PBEsol+DMFT predicts that a neutral Ti-on-Ta antisite in Ti2Ta2Co [I4/mmm] (25-atom cell) has a maximum dynamically screened moment of a d shell in the paramagnetic state of 0.275 μB and a largest unscreened (instantaneous) d-shell local moment of 1.640 μB.

PBEsol+DMFT gives ordered W0.875Mo0.125 [Im-3m] a maximum dynamically screened moment of a d shell in the paramagnetic state of 0.072 μB and a largest unscreened (instantaneous) d-shell local moment of 1.712 μB.